First-principles data

As₂S₂Se [No. 166]
functional: SCAN
remark: doubtful: it includes the strain energy of another functional's geometry
ΔH_f: -0.09 eV atom⁻¹

PtPdNi2SiGe3 [Pm]
functional: optB88-vdW
average DOS within approximately ±0.2 eV of the Fermi level: 0.348 states/eV per atom